Calculations on TaCoNi (Imma) with r2SCAN meta-GGA yield a mean distance from Ni to its 6 nearest neighbours of 2.357 Å.